GGA-PBEsol gives LiTiPtTl (space group F-43m) (remark: doubtful: two programs disagree under PBEsol) an electron effective mass m* of 3.35 m0.

GGA-PBEsol gives B4PAsSb2 (space group I-42m) an electron effective mass m* of 0.30 m0.

SCAN+rVV10 gives CsKLiSb (space group R3m) an electron effective mass m* of 0.18 m0.

r²SCAN predicts that Hg2MgSeTe2 (space group Cm) has an electron effective mass m* of 0.05 m0.

GGA-PBEsol predicts that half-Heusler HfRhBi has an electron effective mass m* of 0.12 m0.

HSE predicts that GaTaSe4 (space group P2/c) has an electron effective mass m* of 0.85 m0.

r²SCAN predicts that Pb5SSe2Te2 (space group R-3m) (remark: doubtful) has an electron effective mass m* of 0.19 m0.

GGA-PBEsol gives ordered K0.75Rb0.25I (space group Cmmm) an electron effective mass m* of 0.32 m0.

GGA-PBEsol gives Sc4GaB3O12 (space group P-1) an electron effective mass m* of 0.60 m0.

MS-PBEl predicts that ordered Mg0.5Zn0.5KH3 (space group Fm-3m) has an electron effective mass m* of 0.29 m0.

HISS+SOC gives Be3Hg2ZnS6 (space group P3m1) an electron effective mass m* of 0.37 m0.

WC predicts that Cs2ScCl5 (space group P4/mmm) (remark: doubtful) has an electron effective mass m* of 2.36 m0.

r2SCAN+rVV10 predicts that W4SeTe7 (space group Cm) has an electron effective mass m* of 0.59 m0.

GGA-PBEsol gives Cs2PbSb2 (space group Ibam) (remark: doubtful: the gap is so narrow that the bands may be inverted) an electron effective mass m* of 1.10 m0.

r2SCAN+rVV10 gives SnPtS4 (space group P3m1) (superlattice with a 1 + 1 repeat) an electron effective mass m* of 0.53 m0.

r²SCAN gives NaNCO (space group R3m) (under 5 GPa pressure) an electron effective mass m* of 0.60 m0.

WC predicts that ordered PbZnS1.5Te0.5 (space group P3m1) (remark: doubtful: the gap is so narrow that the bands may be inverted) has an electron effective mass m* of 0.41 m0.

LDA gives Ag2PbBr4 (space group C2/m) an electron effective mass m* of 0.42 m0.

r²SCAN gives Ba2TeCl2 (space group P-3m1) an electron effective mass m* of 0.63 m0.

LDA predicts that ordered Mg0.5Hg0.5S (space group R-3m) has an electron effective mass m* of 0.38 m0.

r²SCAN gives BaSiSe3 (space group C2/m) an electron effective mass m* of 0.73 m0.

r²SCAN predicts that TlNbO4 (space group P2/c) has an electron effective mass m* of 0.88 m0.

r²SCAN gives RbSnP (space group R3m) an electron effective mass m* of 0.15 m0.

GGA-PBEsol predicts that InGaAlN3 (space group Cm) has an electron effective mass m* of 0.16 m0.

GGA-PBEsol gives Na4ZnSb2 (space group R-3m) an electron effective mass m* of 0.16 m0.

GGA-PBEsol predicts that Sr4PbO5 (space group I4) has an electron effective mass m* of 0.72 m0.

r2SCAN+rVV10 predicts that K2CaCdBi2 (space group P-4m2) has an electron effective mass m* of 0.07 m0.

HISS gives In3BAl2Sb6 (space group Pmm2) an electron effective mass m* of 0.12 m0.

r²SCAN gives ScZrTaO6 (space group P4_2nm) an electron effective mass m* of 1.48 m0.

r²SCAN gives SrCaZrPbO6 (space group R3) an electron effective mass m* of 0.58 m0.

r²SCAN predicts that Na3ClF2 (space group P-3m1) has an electron effective mass m* of 0.54 m0.

r²SCAN gives Y2Si2Se7 (space group C2/m) an electron effective mass m* of 0.32 m0.